{"compound": "Ti(CH3C(CH3)O) adsorbed on Si-terminated C54-TiSi2(111)", "method": "rev-vdW-DF2", "minimum adsorbate–surface Ti–Si distance [Å]": 2.48, "nearest-neighbour distance from adsorbate Ti to surface Ti [Å]": 2.70, "minimum adsorbate–surface C–Si distance [Å]": 2.37, "length of the Ti–C bond in the adsorbed state [Å]": 2.35, "length of the C–C bond in the adsorbed state [Å]": 1.52, "length of the Ti–O bond in the adsorbed state [Å]": 1.84}
{"compound": "quartz (SiO2)", "space_group": "P3_221, no. 154", "system": "C_O-K_i associate, C1-symmetric defect with net charge +1", "method": "PBEsol at r2SCAN's lattice", "mean C–Si distance (defect C to 2 Si neighbours) [Å]": 1.824}